Within scalar-relativistic ωB97M-V, a single gas-phase pair of neutral O and Cr atoms (lowest electronic state obtained, classical binary collision, repulsive part of the potential only, energy in the centre-of-mass frame) (remark: not checked against measurements) is found to have a diffusion cross section at 100 eV of 1.95 Å², a diffusion cross section at 300 eV of 1.17 Å², a diffusion cross section at 1000 eV of 0.580 Å² and a diffusion cross section at 3000 eV of 0.242 Å².
Within r²SCAN, an isolated 0.23 nm thick (10-10) slab of Ru (#194) (2-atomic-layer slab, Ru termination on both sides, each cut 0.78 Å above the adjacent layer, 300 K, current ∥ [0001]) (remark: not checked against measurements; the relaxation wasn't fully converged; magnetic here, unlike the bulk, perhaps spuriously) is found to have a Sharvin conductance per width GSh/W at a Fermi-level offset of -0.2 eV of 5.02 G₀/nm, a Sharvin conductance per width GSh/W at a Fermi-level offset of -0.1 eV of 5.24 G₀/nm, a Sharvin conductance per width GSh/W at a Fermi-level offset of +0.1 eV of 4.94 G₀/nm and a Sharvin conductance per width GSh/W at a Fermi-level offset of +0.2 eV of 5.22 G₀/nm.
A suspended 0.77 nm diameter [111]-oriented nanowire of Ag (#225) (19 atoms per period) was studied in r²SCAN, where its fraction of bulk bonds broken in the ideal cut (bond cutoff 3.48 Å) equals 37 % and its fraction of atoms with CN < CN_bulk in the ideal bulk-truncated structure equals 95 %.
Within r²SCAN+rVV10, w-SiC with a 180° domain wall on (10-10) (zigzag polarity-inversion boundary (IDB*), +4% strain along both axes perpendicular to the polar axis) (remark: not checked against measurements) is found to have a σDW of 391.2 mJ/m², an energy barrier for domain-wall motion by one step, per unit area of 853.7 mJ/m², a threshold field for barrier-free displacement of the whole domain wall at 0 K of 33 MV/cm and a polarisation difference between the two domains separated by the wall of 353.5 μC/cm².
Within PBEsol, NaCl-type AlN with 4.17% Zn and 4.17% Ti substitution on the cation sublattice (zero external stress, random alloy modelled by one Al44Zn2Ti2N48 SQS) (remark: the same calculation in r2SCAN+rVV10 missed its lab check) is found to have a relative energy (wurtzite phase = 0) of 210.6 meV per formula unit.
Pd2As (#189) (r2SCAN-optimized geometry) was studied in HSE06, where its average carrier speed at the Fermi level equals 5.93 ×10⁵ m/s.
Within LC-ωPBE-D3(BJ)/SMD//B3LYP-D4 with no outer waters, the aqueous conversion of [In(C3H2O4)(H2O)4]⁺ (octahedral, singlet, ligand bound by 2 carboxyl O) to [In(C3H3O4)(OH)(H2O)4]⁺ (octahedral, singlet, ligand bound by 1 carboxyl O, protonated at carboxyl O) (balanced by liquid water; ligand, in any protonation state: malonate) (remark: not checked against measurements) is found to have a standard-state Gibbs free energy change (25 °C) of 21.0 kJ/mol.
Within r²SCAN, an O atom (bonded to 1 In and 2 Zn; 2.74 Å from the defect) at interstitial H (charge -1; as H on metal; nearest metals In at 1.9 Å, In at 1.9 Å, In at 3.0 Å, In at 3.1 Å and In at 3.4 Å) in amorphous oxide of In and Zn in the atomic ratio 2:1 (remark: such values missed their lab check; a learned potential made the glass; the structure isn't a minimum in HSE06; usually not the lowest form at this charge) is found to have a ¹⁷O NMR quadrupolar coupling parameter C_Q of -5.17 MHz and an EFG asymmetry parameter η of 0.80.
A C atom (bonded to 3 H and Si; one of 3 alike) of intact adsorbed SiMe3(OEt) on pristine TiN (100) facet (0.86 nm⁻² coverage) was studied in PBEsol ΔSCF on r²SCAN+rVV10 geometries (remark: its lab check passed, but had no case like this; the hole is probably overscreened in this small cell), where its C 1s core-level binding energy relative to EF (calibrated against one experimental peak) equals 285.58 eV.
Within RPBE//r²SCAN+rVV10, the reaction BH* → B* + H* (decomposition of an adsorbed fragment; the group's H moves to a surface Ge atom that is two bonds from its site) bridging the two atoms of one dimer (Ge and Ge) on otherwise clean Ge(001)-2×1 (2.56 nm² cell) (remark: r2SCAN+rVV10 missed its lab check on barriers) is found to have an activation energy Ea of 1.69 eV and an energy barrier of the reverse step of 1.42 eV.
Within HSE06 on r²SCAN+rVV10 geometries, centrosymmetric orthorhombic (Pbcn) HfO2 with Sc dopants on 12.5% and Ta dopants on 12.5% of the metal sites (zero external stress, random alloy modelled by one Hf24Sc4Ta4O64 SQS) (remark: not checked against measurements) is found to have a theoretical band gap (counting any defect levels) of 5.78 eV.
Within HSE06, one N atom replacing one O atom in amorphous In-Ga-Zn oxide (In:Ga:Zn atomic ratio 5:1:6) (on a threefold-coordinated O site with In neighbors at 2.14, 2.20 and 2.21 Å in the pristine host) (remark: a learned potential made the glass; not checked against measurements, and a related check on crystals missed; the RPA puts such levels lower in energy; one site in one model) is found to have a trap depth Ec − Et (+1/−1) of 0.21 eV.
SiPh(OMe)3 adsorbed on bare α-MoO3(010) (non-dissociative adsorption, θ = 0.77 nm⁻²) was studied in r²SCAN+rVV10, where its d_min(H_ads···O_surf), nonbonded equals 2.49 Å.
CH3Cl on Al-terminated Al3Ta(110) was studied in detailed balance with unit sticking on optB88-vdW//rev-vdW-DF2 (remark: the same calculation in rev-vdW-DF2 missed its lab check on binding energies), where its lg(k_des/s⁻¹) at T = 200 °C equals 11.0, its lg(k_des/s⁻¹) at T = 300 °C equals 11.5 and its lg(k_des/s⁻¹) at T = 400 °C equals 11.9.
The reaction OH* + aniline → NHPh* + H2O on a-Ta2O5 slab with 4.7 surface OH per nm² (in-plane cell area 1.27 nm²) was studied in ωB97M-V//r²SCAN+rVV10 (remark: r2SCAN+rVV10 missed its lab check on barriers; one patch of a glass that a learned potential made; the slab has a lower form), where its activation barrier from the adsorbed state equals 1.51 eV and its TS energy relative to separated reactants equals -0.08 eV.
The (C_Si + Vac_Si) complex in α-quartz SiO2 (#154) (q = 0) was studied in r²SCAN (remark: such values missed their lab check), where its initial-state O 1s core-level binding energy shift relative to the pristine crystal for an atom 4.1 Å from the defect center equals -0.14 eV.
Within PBEsol ΔSCF on r²SCAN geometries, a Sb_N center in beta-Si3N4 (charge 0, on the N site with 3 Si at 1.73 to 1.74 Å, atom: N with 3 Si at 1.76 Å, 4.8 Å from the defect) (remark: such values missed their lab check) is found to have a N 1s core-level shift relative to the same site in the perfect crystal of 0.33 eV and a N 1s BE shift referenced to the mean over N sites in the pristine host of 0.43 eV.
oxygen-assisted activation HF* + O* → OH* + F* on Mo(110) precovered with 6.2 O per nm² (slab cell with a surface area of 1.12 nm²) was studied in optB88-vdW//rev-vdW-DF2 (remark: the same calculation in rev-vdW-DF2 missed its lab check on clean surfaces' barriers), where its activation energy relative to the separately adsorbed reactants equals 0.08 eV, its Ea,rev (from separately adsorbed products) equals 0.75 eV and its ΔEa,app (covered − clean), with gas-phase reference states equals 0.31 eV.
the gas-phase reaction RuF5 → RuF4 + F was studied in a collision-limit estimate on r²SCAN-D4//PBE0-D3(BJ) (remark: not checked against measurements), where its log10 k∞ (s⁻¹), upper bound, 200 °C equals -15.4, its log10 k∞ (s⁻¹), upper bound, 300 °C equals -9.7 and its log10 k∞ (s⁻¹), upper bound, 400 °C equals -5.8.
Within B2GP-PLYP-D3(BJ)//ωB97X-D3(BJ), the gas-phase dissociative ionization e⁻ + GeCl2(NH3) → GeCl(NH3)⁺ + Cl + 2 e⁻ (remark: not checked against measurements) is found to have an Eth (thermochemical, 0 K) of 10.38 eV.
Within optB88-vdW//rev-vdW-DF2, Al(CH3)2 on the Al-terminated (100) surface of RuAl precovered with 22.3 Ru/nm² (slab cell with a surface area of 1.07 nm²) (remark: the same calculation in rev-vdW-DF2 missed its lab check on clean surfaces; the program warned about an electronic state; an adsorbed state may be short-lived; the layer is metastable) is found to have a formation energy w.r.t. Al(s) + CH4(g) + H2(g) of -1.85 eV and a change in adsorption energy relative to the clean surface (positive = weaker binding) of -2.54 eV.
The (C_O + H_i) complex in monoclinic Ga2O3 (charge -1, on the O site with 3 Ga at 1.84 to 1.94 Å, atom: O with 4 Ga at 1.83 to 2.19 Å, 2.8 Å from the defect) was studied in r²SCAN ΔSCF (remark: such values missed their lab check), where its O 1s core-level shift relative to the same site in the perfect crystal equals -0.90 eV, its O 1s BE shift referenced to the mean over O sites in the pristine host equals -0.80 eV, its initial-state O 1s binding-energy shift with respect to the corresponding site in the pristine crystal equals -0.86 eV and its final-state term of the O 1s CLS (referenced to the equivalent site in the defect-free bulk) equals -0.04 eV.
Within PBEsol, wurtzite-phase Al0.75Sc0.25N in which 2.08% vacancies on the cation sublattice are compensated by 2.08% vacancies on the nitrogen sublattice (zero external stress, random alloy modelled by one Al35Sc12N47 SQS) (remark: the same calculation in r2SCAN+rVV10 missed its lab check) is found to have a high-frequency dielectric constant perpendicular to the c axis of 5.26 and an electronic dielectric constant along [0001] of 5.61.
the NClBr + Br⁻ channel of DEA to gaseous NClBr2 was studied in PBE0-D3(BJ)//ωB97X-D3(BJ) (remark: not checked against measurements), where its Eth (thermochemical, 0 K) equals -2.26 eV.